Computed values

Task: estimate the r2SCAN result for Li2GeAs [#164].
Answer: volume 18.5 Å³ per atom

Task: estimate the r2SCAN+rVV10 result for (POBr3)2(Br2) [P-1].
Answer: volume 29.7 Å³ per atom

Task: estimate the r2SCAN result for ThMn12-type YCo12.
Answer: volume 12.1 Å³ per atom

Q: What does r2SCAN give for CdSnAs2 [P-4m2]?
A: The volume is 28.3 Å³ per atom.

Task: estimate the r2SCAN result for NaN3 (sodium azide) [#166].
Answer: volume 14.3 Å³ per atom

Q: What does r2SCAN+U give for La2CoFeO6 [#12]?
A: The volume is 11.8 Å³ per atom.

Task: estimate the r2SCAN+rVV10 result for ReTcBr8 [#7].
Answer: volume 28.3 Å³ per atom

Q: What does r2SCAN+U give for Rb5Mn6F17 [#65]?
A: The volume is 15.1 Å³ per atom.